Computed values

rev-vdW-DF2 gives the reaction CoCp2* → Co(Cp)* + (Cp)* on Co/Si-terminated CoSi(100) precovered with 1.9 (Cp) per nm² (1.56 nm² cell) (remark: a lower path may have been missed; DFT didn't follow the whole path) a Co-C distance in the transition state (breaking bond) of 2.23 Å, a magnitude of the transition state's imaginary frequency (rigid slab) of 182 cm-1, a net Bader charge on the adsorbate in the transition state of -0.48 e and a zero-point correction to the forward barrier of -0.09 eV.